DFT results

Formula & Symmetry & Functional & Conduction-band density-of-states effective mass [mₑ] & Effective density of states for electrons at room temperature [per cm³] & Energy distance from the lowest conduction band to the next [eV] & Hole effective mass [mₑ] & Effective hole mass for density of states calculations [mₑ] & N$_v$ at room temperature [per cm³] \\
\hline
SrPbTe2 & P4/mmm & r2SCAN+rVV10 & 0.36 & 5.5e+18 & 0.07 & 0.25 & 0.72 & 1.5e+19 \\
BaLaReN$_4$ & P2$_1$/m & r2SCAN & 2.2 & 8.5e+19 & 0.18 & 7.4 & 12 & 1.1e+21 \\